Calculated properties

Measurements on ZrO2 (ZrO2 type, 7-coordinated, P21/c) find a bulk modulus of 210 GPa. Within r²SCAN, anatase-type ZrO2 [I41/amd] is found to have a bulk modulus B of 185 GPa.